Q: What does PBEsol give for Pd2AuSn2 (C2/m)?
A: The V/N is 19.4 Å³ per atom.

Task: estimate the LDA result for CsKLi2Se2 (P4mm).
Answer: V/N 25.1 Å³ per atom

Q: What does PBEsol give for Hf2MnIr (Fm-3m)?
A: The V/N is 16.1 Å³ per atom.

Q: What does PBEsol give for Cd3SnTe4 (R-3m)?
A: The V/N is 27.8 Å³ per atom.

Q: What does r2SCAN+rVV10 give for Pt3PdSi2 (Cm)?
A: The V/N is 15.2 Å³ per atom.

Q: What does vdW-DF3-opt1 give for InGaSSe (R3m) (-2% biaxial strain in the (0001) plane)?
A: The V/N is 24.2 Å³ per atom.

Q: What does HISS give for AlO (I4/mmm)?
A: The V/N is 12.6 Å³ per atom.

Task: estimate the rev-vdW-DF2 result for AgZn2AlTe4 (I-42m).
Answer: V/N 30.5 Å³ per atom